Computed values

harmonic transition-state theory on r²SCAN+rVV10//rev-vdW-DF2 gives the Cl-transfer step from adsorbed AlCl3 to the Cu(111) surface, AlCl3* → AlCl2* + Cl* (remark: the same calculation in rev-vdW-DF2 missed its lab check on barriers) a log10 of the forward rate constant in s⁻¹ (200 °C) of 10.6, a log10 of the forward rate constant in s⁻¹ (300 °C) of 10.9, a log10 of the forward rate constant in s⁻¹ (400 °C) of 11.2, a log10 of the backward rate constant in s⁻¹ (300 °C, per site at unit coverages) of 11.4 and a log10 of the reaction probability per collision from the gas (300 °C) of 0.0.
harmonic transition-state theory on rev-vdW-DF2 predicts that the reaction TiCl4* + Si* → TiCl3* + SiCl* on Si/Ti-terminated C54-TiSi2(131) (axes a < b < c) (remark: this method missed its lab check on barriers; the barrier may be too low, as DFT didn't follow the whole path) has a log10 of the forward rate constant in s⁻¹ (200 °C, per site at unit coverages) of 3.0, a log10 of the forward rate constant in s⁻¹ (300 °C, per site at unit coverages) of 4.7, a log10 of the forward rate constant in s⁻¹ (400 °C, per site at unit coverages) of 5.9 and a log10 of the backward rate constant in s⁻¹ (300 °C, per site at unit coverages) of 4.1.
harmonic transition-state theory on r²SCAN+rVV10//rev-vdW-DF2 gives the reaction Ti(NH2)(Cp)* → TiCp(NH)* + H* on N/Ti-terminated TiN(100) (remark: the same calculation in rev-vdW-DF2 missed its lab check on barriers) a log10 of the forward rate constant in s⁻¹ (200 °C) of 2.8, a log10 of the forward rate constant in s⁻¹ (300 °C) of 4.5, a log10 of the forward rate constant in s⁻¹ (400 °C) of 5.8 and a log10 of the backward rate constant in s⁻¹ (300 °C, per site at unit coverages) of 6.8.
harmonic transition-state theory on r²SCAN+rVV10//rev-vdW-DF2 gives the Langmuir–Hinshelwood reaction O* + H2O* → 2 OH* on Ru(0001) (remark: the same calculation in rev-vdW-DF2 missed its lab check on barriers) a log10 of the forward rate constant in s⁻¹ (200 °C, per site at unit coverages) of 6.5, a log10 of the forward rate constant in s⁻¹ (300 °C, per site at unit coverages) of 7.4, a log10 of the forward rate constant in s⁻¹ (400 °C, per site at unit coverages) of 8.0 and a log10 of the backward rate constant in s⁻¹ (300 °C, per site at unit coverages) of 9.5.
harmonic transition-state theory on r²SCAN+rVV10//rev-vdW-DF2 gives the elementary step Al(C2H5)3* → Al(C2H5)2* + C2H5* over the Al termination of θ-CuAl2(001) in the presence of 2.2 preadsorbed acac ligands per nm² (1.83 nm² cell, acac: acetylacetonate) (remark: the same calculation in rev-vdW-DF2 missed its lab check on clean surfaces' barriers; the surface itself rearranges; the layer rearranges into a higher form than its reference, and a lower one may exist; the layer has a lower arrangement that the search missed; only an estimate, as no saddle converged; may be too fast, as any rise to the separated fragments isn't counted) a log10 of the forward rate constant in s⁻¹ (200 °C) of 6.3, a log10 of the forward rate constant in s⁻¹ (300 °C) of 7.2 and a log10 of the forward rate constant in s⁻¹ (400 °C) of 7.8.
harmonic transition-state theory on optB88-vdW//rev-vdW-DF2 gives Ta(NH3)Br2(ads) → Ta(NH3)Br(ads) + Br(ads) on ε-TaN(10-11) (N termination) (remark: the same calculation in rev-vdW-DF2 missed its lab check on barriers) a log10 of the forward rate constant in s⁻¹ (200 °C) of 12.0, a log10 of the forward rate constant in s⁻¹ (300 °C) of 12.1, a log10 of the forward rate constant in s⁻¹ (400 °C) of 12.2 and a log10 of the backward rate constant in s⁻¹ (300 °C, per site at unit coverages) of 8.9.
harmonic transition-state theory on rev-vdW-DF2 predicts that the reaction H2* + Cl* → HCl* + H* on Al/Ni-terminated NiAl(110) precovered with 8.5 Cl per nm² (A = 0.94 nm²) (remark: this method missed its lab check on clean surfaces' barriers; the barrier may be too high, as the path starts above the reactants' lowest state; the layer rearranges into a higher form than its reference, and a lower one may exist) has a log10 of the forward rate constant in s⁻¹ (200 °C, per site at unit coverages) of -2.7, a log10 of the forward rate constant in s⁻¹ (300 °C, per site at unit coverages) of -0.6, a log10 of the forward rate constant in s⁻¹ (400 °C, per site at unit coverages) of 0.8 and a log10 of the backward rate constant in s⁻¹ (300 °C, per site at unit coverages) of 3.8.
harmonic transition-state theory on r²SCAN+rVV10//rev-vdW-DF2 gives SiH2N(CH3)2_ads → SiHN(CH3)2_ads + H_ads on silicon-terminated NbSi2(10-12) (remark: the same calculation in rev-vdW-DF2 missed its lab check on barriers) a log10 of the forward rate constant in s⁻¹ (200 °C) of 9.8, a log10 of the forward rate constant in s⁻¹ (300 °C) of 10.4, a log10 of the forward rate constant in s⁻¹ (400 °C) of 10.8 and a log10 of the backward rate constant in s⁻¹ (300 °C, per site at unit coverages) of 8.6.
harmonic transition-state theory on optB88-vdW//rev-vdW-DF2 predicts that the reaction RhCl(CO)2* + AlI2* → Rh(CO)2* + AlClI2* on Al/Rh-terminated RhAl(110) (remark: the same calculation in rev-vdW-DF2 missed its lab check on barriers; a pose with a barely broken bond is lower; close to its periodic image, so may depend on the cell's size) has a log10 of the forward rate constant in s⁻¹ (200 °C, per site at unit coverages) of 10.7, a log10 of the forward rate constant in s⁻¹ (300 °C, per site at unit coverages) of 11.1, a log10 of the forward rate constant in s⁻¹ (400 °C, per site at unit coverages) of 11.5 and a log10 of the backward rate constant in s⁻¹ (300 °C, per site at unit coverages) of 3.5.
harmonic transition-state theory on rev-vdW-DF2 gives Si2H6_ads → SiH3SiH2_ads + H_ads on silicon-terminated NiSi2(111) (remark: this method missed its lab check on barriers) a log10 of the forward rate constant in s⁻¹ (200 °C) of 7.0, a log10 of the forward rate constant in s⁻¹ (300 °C) of 7.9, a log10 of the forward rate constant in s⁻¹ (400 °C) of 8.5, a log10 of the backward rate constant in s⁻¹ (300 °C, per site at unit coverages) of 1.8 and a log10 of the reaction probability per collision from the gas (300 °C) of -4.4.
harmonic transition-state theory on rev-vdW-DF2 gives CCHCHCHCHC* dissociation into CHCHCHCHC* and C* on Ir(111) (remark: this method missed its lab check on barriers) a log10 of the forward rate constant in s⁻¹ (200 °C) of -6.3, a log10 of the forward rate constant in s⁻¹ (300 °C) of -2.7, a log10 of the forward rate constant in s⁻¹ (400 °C) of -0.1 and a log10 of the backward rate constant in s⁻¹ (300 °C, per site at unit coverages) of -2.4.
harmonic transition-state theory on RPBE//rev-vdW-DF2 predicts that the P2(a) → 2 P(a) step on a TaSi2(10-12) slab with Si termination (remark: the surface itself rearranges) has a log10 of the forward rate constant in s⁻¹ (200 °C) of 7.2, a log10 of the forward rate constant in s⁻¹ (300 °C) of 8.2 and a log10 of the forward rate constant in s⁻¹ (400 °C) of 8.9.
harmonic transition-state theory on optB88-vdW//rev-vdW-DF2 gives the reaction Rh(chd)* + O* → Rh* + cyclo[CH(O)CH2CH2CHCHCH]* on Rh(111) (chd: 1,3-cyclohexadiene) (remark: the same calculation in rev-vdW-DF2 missed its lab check on barriers; the saddle is only one stage's, and another may be higher; DFT didn't follow the whole path) a log10 of the forward rate constant in s⁻¹ (200 °C, per site at unit coverages) of -5.6, a log10 of the forward rate constant in s⁻¹ (300 °C, per site at unit coverages) of -2.6, a log10 of the forward rate constant in s⁻¹ (400 °C, per site at unit coverages) of -0.5 and a log10 of the backward rate constant in s⁻¹ (300 °C, per site at unit coverages) of 4.3.
harmonic transition-state theory on RPBE//rev-vdW-DF2 gives the H-transfer step from adsorbed CH3N to the Mo(110) surface, CH3N* → CH2N* + H* a log10 of the forward rate constant in s⁻¹ (200 °C) of 7.2, a log10 of the forward rate constant in s⁻¹ (300 °C) of 8.1, a log10 of the forward rate constant in s⁻¹ (400 °C) of 8.7 and a log10 of the backward rate constant in s⁻¹ (300 °C, per site at unit coverages) of 7.3.
harmonic transition-state theory on optB88-vdW//rev-vdW-DF2 predicts that the reaction of adsorbed RuH2 with adsorbed H to form adsorbed RuH and adsorbed H2 on the (110) surface of CsCl-structured RuSi terminated by both Ru and Si (remark: the same calculation in rev-vdW-DF2 missed its lab check on barriers; the path may rise further; only an estimate, as no saddle converged) has a log10 of the forward rate constant in s⁻¹ (200 °C, per site at unit coverages) of 6.2, a log10 of the forward rate constant in s⁻¹ (300 °C, per site at unit coverages) of 7.3, a log10 of the forward rate constant in s⁻¹ (400 °C, per site at unit coverages) of 8.1 and a log10 of the backward rate constant in s⁻¹ (300 °C, per site at unit coverages) of 12.0.
harmonic transition-state theory on optB88-vdW//rev-vdW-DF2 predicts that the reaction CCHC* → CCC* + H* on Al-terminated Al3Ti(110) (remark: the same calculation in rev-vdW-DF2 missed its lab check on barriers) has a log10 of the forward rate constant in s⁻¹ (200 °C) of -0.9, a log10 of the forward rate constant in s⁻¹ (300 °C) of 1.5, a log10 of the forward rate constant in s⁻¹ (400 °C) of 3.3 and a log10 of the backward rate constant in s⁻¹ (300 °C, per site at unit coverages) of -0.1.
harmonic transition-state theory on rev-vdW-DF2 gives the reaction C2H6* → 2 CH3* on Al-terminated RuAl(100) (remark: this method missed its lab check on barriers) a log10 of the forward rate constant in s⁻¹ (200 °C) of -11.8, a log10 of the forward rate constant in s⁻¹ (300 °C) of -7.4, a log10 of the forward rate constant in s⁻¹ (400 °C) of -4.3, a log10 of the backward rate constant in s⁻¹ (300 °C, per site at unit coverages) of -10.7 and a log10 of the reaction probability per collision from the gas (300 °C) of -19.5.
harmonic transition-state theory on optB88-vdW//rev-vdW-DF2 gives the reaction H2* → 2 H* on Sc/Si-terminated ScSi(010) (axes c < a < b) (remark: the same calculation in rev-vdW-DF2 missed its lab check on barriers; the program warned about an electronic state) a log10 of the forward rate constant in s⁻¹ (200 °C) of 7.3, a log10 of the forward rate constant in s⁻¹ (300 °C) of 8.1, a log10 of the forward rate constant in s⁻¹ (400 °C) of 8.7, a log10 of the backward rate constant in s⁻¹ (300 °C, per site at unit coverages) of 3.7 and a log10 of the reaction probability per collision from the gas (300 °C) of -3.9.
harmonic transition-state theory on RPBE//rev-vdW-DF2 gives the reaction acac* + HI* → Hacac* + I* on Ni(111) (Hacac: acetylacetone (enol), acac: acetylacetonate) a log10 of the forward rate constant in s⁻¹ (200 °C, per site at unit coverages) of 11.4, a log10 of the forward rate constant in s⁻¹ (300 °C, per site at unit coverages) of 11.7, a log10 of the forward rate constant in s⁻¹ (400 °C, per site at unit coverages) of 11.8 and a log10 of the backward rate constant in s⁻¹ (300 °C, per site at unit coverages) of -1.0.
harmonic transition-state theory on rev-vdW-DF2 predicts that the dissociation of adsorbed CH3OH into adsorbed CH3O and H on Mo/N-terminated β-Mo2N(001) (remark: this method missed its lab check on barriers) has a log10 of the forward rate constant in s⁻¹ (200 °C) of 9.1, a log10 of the forward rate constant in s⁻¹ (300 °C) of 9.7, a log10 of the forward rate constant in s⁻¹ (400 °C) of 10.2, a log10 of the backward rate constant in s⁻¹ (300 °C, per site at unit coverages) of 2.1 and a log10 of the reaction probability per collision from the gas (300 °C) of 0.0.
harmonic transition-state theory on r²SCAN+rVV10//rev-vdW-DF2 gives HCl(ads) + O(ads) → OH(ads) + Cl(ads) on Al-terminated Al3Ta(110) (remark: the same calculation in rev-vdW-DF2 missed its lab check on barriers; no saddle, as the path falls straight to the products) a log10 of the forward rate constant in s⁻¹ (200 °C, per site at unit coverages) of 13.0, a log10 of the forward rate constant in s⁻¹ (300 °C, per site at unit coverages) of 13.0, a log10 of the forward rate constant in s⁻¹ (400 °C, per site at unit coverages) of 12.8 and a log10 of the backward rate constant in s⁻¹ (300 °C, per site at unit coverages) of 3.4.
harmonic transition-state theory on r²SCAN+rVV10//rev-vdW-DF2 predicts that the reaction WOF4* + SiCl3* → WOF3* + SiCl3F* on Si-terminated tetragonal WSi2(112) (remark: the same calculation in rev-vdW-DF2 missed its lab check on barriers; further bonds break past the saddle) has a log10 of the forward rate constant in s⁻¹ (200 °C, per site at unit coverages) of 3.9, a log10 of the forward rate constant in s⁻¹ (300 °C, per site at unit coverages) of 5.3, a log10 of the forward rate constant in s⁻¹ (400 °C, per site at unit coverages) of 6.3 and a log10 of the backward rate constant in s⁻¹ (300 °C, per site at unit coverages) of -6.1.
harmonic transition-state theory on rev-vdW-DF2 gives the reaction Al(CH3)3* + TiCl4* → Al(CH3)3Cl* + TiCl3* on Al-terminated γ-TiAl(110) (remark: this method missed its lab check on barriers; only an estimate, as no saddle converged; further bonds break past the saddle) a log10 of the forward rate constant in s⁻¹ (200 °C, per site at unit coverages) of -2.3, a log10 of the forward rate constant in s⁻¹ (300 °C, per site at unit coverages) of 0.1, a log10 of the forward rate constant in s⁻¹ (400 °C, per site at unit coverages) of 1.9 and a log10 of the backward rate constant in s⁻¹ (300 °C, per site at unit coverages) of 5.0.
harmonic transition-state theory on r²SCAN+rVV10//rev-vdW-DF2 gives CH2OH* → HCHO* + H* on Al/Co-terminated CoAl(110) (remark: the same calculation in rev-vdW-DF2 missed its lab check on barriers; the slab's lower magnetic state isn't used) a log10 of the forward rate constant in s⁻¹ (200 °C) of 6.7, a log10 of the forward rate constant in s⁻¹ (300 °C) of 7.8, a log10 of the forward rate constant in s⁻¹ (400 °C) of 8.7 and a log10 of the backward rate constant in s⁻¹ (300 °C, per site at unit coverages) of -3.2.
harmonic transition-state theory on r²SCAN+rVV10//rev-vdW-DF2 predicts that CH3* ⟶ CH2* + H* at the Ni-terminated (100) facet of δ-phase Ni2Si (lattice constants b < a < c) (remark: the same calculation in rev-vdW-DF2 missed its lab check on barriers; the saddle has no imaginary mode on a rigid slab) has a log10 of the forward rate constant in s⁻¹ (200 °C) of 6.1, a log10 of the forward rate constant in s⁻¹ (300 °C) of 7.3, a log10 of the forward rate constant in s⁻¹ (400 °C) of 8.2 and a log10 of the backward rate constant in s⁻¹ (300 °C, per site at unit coverages) of 10.6.
harmonic transition-state theory on optB88-vdW//rev-vdW-DF2 predicts that the conversion of cyclo[C(CH2CH3)(SiCl2)CHCHCHCH]* to cyclo[C(CH2CH3)(SiCl)CHCHCHCH]* + Cl* over IrSi(011) (Si-terminated, axes chosen so that b < a < c) (remark: the same calculation in rev-vdW-DF2 missed its lab check on barriers) has a log10 of the forward rate constant in s⁻¹ (200 °C) of 8.2, a log10 of the forward rate constant in s⁻¹ (300 °C) of 9.0, a log10 of the forward rate constant in s⁻¹ (400 °C) of 9.6 and a log10 of the backward rate constant in s⁻¹ (300 °C, per site at unit coverages) of 8.3.